{"formula": "aqueous-phase oxidation of the Ge-Ge bond of Ge(GeH3)3-GeH3 (Ge cluster model) by H2O2 + HF", "case": "3 extra explicit H2O, preassociated etchant at 1 mol/L, concerted oxidation", "xc": "B3LYP-D4/C-PCM", "remark": "this method missed its lab check; B3LYP-D4 and ωB97M-V disagree, so the saddle may be misplaced; ωB97M-V's barriers for Ge and SiGe are far above those from measured etch rates", "increase in Gibbs energy at 25 °C across the pair of points setting the barrier in ωB97M-V [kJ mol⁻¹]": 131.9}
{"formula": "Si DB with three O nearest neighbours near the Si(111)/SiO2 interface (model #2)", "case": "1.2 Å into the amorphous SiO2 from interface 1, total charge 0, reaction: Si• + H2 → Si-H + H", "xc": "RPBE", "remark": "one path at one site in one model; the same calculation in HSE06 missed its lab check", "formation energy of the initial state from the neutral dangling bond and gas-phase H2 [eV]": 0.18, "energy at the top of the minimum-energy path relative to the unreacted neutral dangling bond and isolated H2 [eV]": 0.72, "energy of the reaction-path end point relative to the neutral dangling bond and H2 at infinite separation [eV]": 0.67, "reaction energy from isolated reactants to isolated products [eV]": 0.55}
{"formula": "amorphous In-Ga mixed oxide with a molar In-to-Ga ratio of 1:2", "case": "O atom (bonded to 2 Ga; 1.63 Å from the defect) at interstitial H (charge +1; as a hydroxyl; nearest metals Ga at 2.2 Å, Ga at 2.4 Å, Ga at 2.7 Å, Ga at 2.7 Å and Ga at 2.8 Å)", "xc": "LAK on r²SCAN geometries", "remark": "such values missed their lab check; a learned potential made the glass; includes a lasting rearrangement of the glass", "¹⁷O NMR quadrupolar coupling parameter C_Q [MHz]": -5.12}
{"formula": "TiN(111), with a full layer of O in the places of the next N", "case": "band of the symmetric Ti-O stretch of O bonded to three Ti (the higher in wavenumber of 2 such; one mode per cell), in-plane cell area of 0.9 nm²", "xc": "DFT (PBEsol)", "remark": "not checked against measurements; an idealized termination", "IR intensity per cell from the dynamic dipole normal to the surface [km/mol]": 120}
{"formula": "Al(N(CH3)2)2F* on RuAl(110) with mixed Al/Ru termination", "xc": "optB88-vdW//rev-vdW-DF2", "remark": "the same calculation in rev-vdW-DF2 missed its lab check", "binding energy to the surface (negative if bound) [eV]": -2.90, "formation energy referenced to solid Al and gas-phase CH4, NH3, HF and H2 [eV]": -1.27}
{"formula": "fluorite calcium fluoride", "case": "Pd_i defect", "xc": "DD-RSH-CAM", "remark": "a lower state may be missing; less sure for a partly filled d or f shell; the host's gap may be too wide; this method missed its lab check", "transition level ε(+2/+1) measured from the VBM [eV]": 6.06, "transition level ε(+2/+1) measured down from the CBM [eV]": 7.29, "transition level ε(+1/0) measured from the VBM [eV]": 8.45, "transition level ε(+1/0) measured down from the CBM [eV]": 4.89, "transition level ε(0/-2) measured from the VBM [eV]": 10.93, "transition level ε(0/-2) measured down from the CBM [eV]": 2.41}
{"formula": "loss of a C atom from CCO* to the Rh(100) surface, leaving CO* + C*", "xc": "rev-vdW-DF2", "carbon–carbon distance in the transition structure (bond being broken) [Å]": 1.69, "magnitude of the TS imaginary frequency with the slab atoms held fixed [1/cm]": 421, "transition-state net Bader charge of the adsorbate [e]": -0.62, "ZPE correction to Ea,fwd [eV]": -0.08}
{"formula": "bixbyite indium oxide", "sg": "Ia-3, No. 206", "case": "Al_In-Mo_In complex, charge +1, spin 1, on the In site with 6 O at a mean 2.18 Å and the In site with 6 O at a mean 2.19 Å, about C1 symmetry, nucleus: In with 6 O at 2.12 to 2.26 Å, 3.3 Å from the atom with the most spin", "xc": "r²SCAN on HSE06 geometries", "¹¹⁵In nuclear quadrupole coupling constant [MHz]": 137, "site spin magnetisation (Voronoi-cell integration) [electrons]": 0.011}
{"formula": "gas-phase dissociation LaCl2(OtBu) → LaCl2 + OtBu", "xc": "r²SCAN-D4//ωB97X-D3(BJ)", "remark": "not checked against measurements", "BDE at 0 K [eV]": 4.86}
{"formula": "monoclinic hafnium oxide", "case": "Sr_Hf defect, charge -1, spin 1/2, about C1 symmetry, nucleus: Hf with 7 O at 2.04 to 2.23 Å, 6.77 Å from the atom with the most spin", "xc": "PBEsol on HSE06 geometries", "remark": "this charge is never the stable one; the isotropic part lacks core polarization", "¹⁷⁷Hf Fermi contact hyperfine interaction [MHz]": 2.98, "¹⁷⁷Hf dipolar HFC A_dip (A∥ = A_iso + 2A_dip) [MHz]": 0.45}
{"formula": "amorphous In-Zn oxide (In:Zn = 5:1)", "case": "O atom (bonded to 4 In; 2.53 Å from the defect) at an O vacancy holding two H (charge 0; as two H on metals; the missing O was bonded to 3 In; nearest metals In at 2.0 Å, In at 2.3 Å, In at 2.5 Å, Zn at 2.9 Å and In at 3.4 Å)", "xc": "LAK on r²SCAN geometries", "remark": "such values missed their lab check; a learned potential made the glass", "¹⁷O NMR quadrupolar coupling parameter C_Q [MHz]": -2.71}
{"formula": "amorphous-phase InGaZnO4", "case": "O atom (bonded to 2 In and 2 Ga; 2.78 Å from the defect) at an O vacancy (charge +2; the missing O was bonded to 2 Ga and 1 Zn; nearest metals Zn at 2.1 Å, Ga at 2.4 Å, Zn at 2.9 Å, Ga at 2.9 Å and In at 3.1 Å)", "xc": "r2SCAN meta-GGA", "remark": "not checked against measurements; a learned potential made the glass; without the cell's charged background, about 0.2 eV higher per unit of positive charge; with the core hole its sign may differ", "O 1s binding energy shift without final-state effects, relative to the O average in the defect-free film [eV]": 0.05, "initial-state O 1s core-level shift (CLS) from the same atom's binding energy in the pristine structure [eV]": 0.14}
{"formula": "pristine Ru(0001)", "case": "O atom (bonded to C and Hf, and to Ru of the surface; one of 3 alike) of intact adsorbed Hf(OEt)4, areal coverage of 0.63 per square nanometer", "xc": "r²SCAN on r²SCAN+rVV10 geometries", "Bader charge on O in the ground state [e]": -1.18, "final-state Bader charge of O, including the core-hole charge [e]": -0.74, "increase in the adsorbate's Bader electron population with the core hole (an overestimate of the charge transfer)": 0.54, "range (max − min) of O 1s shifts over like atoms in the initial-state approximation [eV]": 0.29}
{"formula": "a Si dangling bond (backed by two Si and one O) near the interface of HfO2 on Si(001)", "case": "0.4 Å into the Si from interface 1, the upper (001) face of Si against HfO2, total charge -1, reaction: Si-H + H in a bond of the channel → bare Si + H2", "xc": "r²SCAN + harmonic transition-state theory", "remark": "one path at one site in one model; the bonds that change differ from those named; only H's modes are counted; no tunnelling; the same calculation in HSE06 missed its lab check", "deuterium kinetic isotope effect (kH/kD) on the forward rate constant at 125 °C": 3.5, "deuterium kinetic isotope effect (kH/kD) on the forward rate constant at 400 °C": 2.1, "reverse H/D kinetic isotope effect at 125 °C": 3.7, "reverse H/D kinetic isotope effect at 400 °C": 2.4}
{"formula": "β-gallium oxide", "sg": "C2/m, No. 12", "case": "Be_Ga-In_Ga complex, charge +1, spin 1, on the Ga site with 4 O at a mean 1.84 Å and the Ga site with 6 O at a mean 2.00 Å, about C1 symmetry, nucleus: Ga with 6 O at 1.91 to 2.11 Å, 4.19 Å from the atom with the most spin", "xc": "r²SCAN on HSE06 geometries", "site spin magnetisation (Voronoi-cell integration) [electrons]": -0.006}
{"formula": "first transition state in the aqueous cleavage of the B-O bond of B(OH)2-OSi(OH)3 (a cluster model of borosilicate glass) by water", "case": "2 further explicit waters, in pure water, associative path; at this point: B-O forms", "xc": "B3LYP-D4/C-PCM", "B–O distance to the leaving group [Å]": 1.400, "magnitude of the imaginary wavenumber [1/cm]": 209, "bond-forming B–O distance [Å]": 1.916, "forming bond–leaving group bond angle [degrees]": 102}
{"formula": "vacancy-compensated Ga-doped Pca2₁ ZrO2, Ga on 6.25% of cation sites and vacancies on 1.56% of O sites", "case": "(001) epitaxial film, biaxial strain of -3%, alloy modelled by one Zr30Ga2O63 SQS, spatially uniform switching by oxygen transit through the metal planes, via Pbcm", "xc": "r2SCAN meta-GGA", "remark": "not checked against measurements", "switching barrier Eb [meV per formula unit]": 98.5, "energy offset of the reversed-polarization state from the starting state, without dopant migration [meV per formula unit]": 12.7, "switched charge density along c divided by two (Ps) [μC/cm2]": 69.7}
{"formula": "amorphous In-Ga mixed oxide with a molar In-to-Ga ratio of 1:5", "case": "O atom (bonded to 1 In and 3 Ga; 3.89 Å from the defect) at an O vacancy (charge 0; the missing O was bonded to 1 In and 2 Ga; nearest metals In at 1.8 Å, Ga at 1.8 Å, Ga at 3.0 Å, Ga at 3.1 Å and Ga at 3.5 Å)", "xc": "HSE06 on r²SCAN geometries", "remark": "such values missed their lab check; a learned potential made the glass", "¹⁷O NMR quadrupolar coupling parameter C_Q [MHz]": -2.57}
{"formula": "amorphous multicomponent oxide with In, Ga and Zn cations in a mole ratio of 1:3:6", "case": "11 non-hydroxyl O atoms (those within 4 Å of the defect) at interstitial H (charge -1; as a hydroxyl; nearest metals Zn at 2.4 Å, In at 2.6 Å, Ga at 2.6 Å, Ga at 2.6 Å and Zn at 2.7 Å)", "xc": "r2SCAN meta-GGA", "remark": "not checked against measurements; a learned potential made the glass; metals trap two of the electrons, and in HSE06 such forms are almost never as stable as charge +1; without the cell's charged background, about 0.2 eV higher per unit of positive charge", "average O 1s XPS binding-energy shift (initial-state approximation, referenced to the same atoms without the defect) [eV]": -0.10}
{"formula": "pristine Pd(111)", "case": "reacted SiH(NMe2)3 (split into C6H18N3Si (on Pd) and H (on Pd)), areal coverage of 0.95 per square nanometer", "xc": "r²SCAN on r²SCAN+rVV10 geometries", "remark": "other products may be lower", "work function with the adsorbate present [eV]": 3.66}
{"formula": "HfZrO4", "sg": "P-1", "case": "Ba on Hf's site, an ordered alloy", "xc": "DD-RSH-CAM", "transition level ε(0/-2) measured from the VBM [eV]": 2.30, "transition level ε(0/-2) measured down from the CBM [eV]": 4.23}
{"formula": "the gas-phase ligand exchange PtH2(CH3)Cp + SiH4 → PtH3Cp + SiH3CH3", "xc": "PBE0-D3(BJ)//ωB97X-D3(BJ)", "remark": "not checked against measurements; part of the path wasn't followed, so the barrier may be higher; a far lower saddle may exist", "activation enthalpy at 298 K relative to the separated reactants on the singlet surface [kJ mol⁻¹]": 158.6}
{"formula": "α-Al2O3", "sg": "R-3c", "case": "C on O's site next to Zn on Al's site, charge +1, C1 symmetry, local vibrational mode: the only one", "xc": "r2SCAN meta-GGA", "remark": "may lie within the host's longitudinal optical band", "fraction of the mode's kinetic energy localized on the defect's C atom": 0.52, "fraction of the mode's kinetic energy on a nearby O atom": 0.12, "squared amplitude of the normalised mass-weighted eigenvector on one O atom at a distance of 1.55 Å from the defect C": 0.08, "squared amplitude of the normalised mass-weighted eigenvector on one O atom at a distance of 1.57 Å from the defect C": 0.07, "squared amplitude of the normalised mass-weighted eigenvector on one Al atom at a distance of 2.01 Å from the defect C": 0.06, "inclination to the c axis of the motion of the carbon atom in the defect [degrees]": 20}
{"formula": "chlorine-on-oxygen substitutional defect in amorphous indium-gallium-zinc oxide (In:Ga:Zn molar ratio of 3:2:1)", "case": "O site, d(O–Ga) = 1.88, 1.89 Å and d(O–In) = 2.25, 2.29 Å in the defect-free cell, EF = E_CBM, chemical potentials from ½Cl2 and ½O2", "xc": "HISS", "remark": "a learned potential made the glass; not checked against measurements; one site in one model; includes a lasting rearrangement of the glass", "formation energy of the defect in the +1 charge state [eV]": 2.59}